First-principles data

compound & symmetry & theory & valence-band spin-splitting energy [meV] & valence-band spin-splitting constant [eV Å] & conduction-band spin splitting Δ$_c$ [meV] & k-linear conduction-band spin-splitting coefficient [eV Å] \\
\hline
Al2O3 & P21/m & r2SCAN + spin-orbit coupling & 0.00 & 0.00 & 0.00 & 0.00 \\
orthorhombic CdF$_4$H$_2$ & Fddd, orthorhombic & r2SCAN + spin-orbit coupling & 0.00 & 0.00 & 0.00 & 0.00 \\
tetragonal BrCl$_2$K$_7$O$_2$ & I4/mmm, tetragonal & r2SCAN + spin-orbit coupling & 0.00 & 0.00 & 0.00 & 0.00 \\
K2ThCl8 & C2/m & r2SCAN + spin-orbit coupling & 0.00 & 0.00 & 0.00 & 0.00 \\